First-principles data

At the GGA-PBEsol level, grain-boundary Au in bcc Mo, S3 (111)[1-10] symmetric tilt boundary (one solute atom per 0.69 nm²) (remark: the same calculation in r2SCAN missed its lab check) shows a ΔE_seg for the most stable segregation site, bulk Mo substitutional reference (negative = attractive) of -1.41 eV.